Task: estimate the HSE06 result for KRb3Ge2I8 [Amm2] (remark: doubtful: the cell and its end members may not have kept one structure).
Answer: energy of mixing ΔE_mix (reference states: Rb2GeI4 and K2GeI4, both in space group I4/mmm) 0.517 meV atom⁻¹